Computed values

bond-breaking step HCHO* → HCO* + H* on fluorine-precovered ruthenium (0001), 11.8 F nm⁻², 1.02 nm² cell by harmonic transition-state theory on optB88-vdW//rev-vdW-DF2 (remark: the same calculation in rev-vdW-DF2 missed its lab check on clean surfaces' barriers; the barrier may be far too high, as the path may not begin at the reactant's lowest pose) -> log10 of the forward rate constant in s⁻¹ (200 °C) 2.3, log10 of the forward rate constant in s⁻¹ (300 °C) 4.2, log10 of the forward rate constant in s⁻¹ (400 °C) 5.4, log10 of the backward rate constant in s⁻¹ (300 °C, per site at unit coverages) 13.1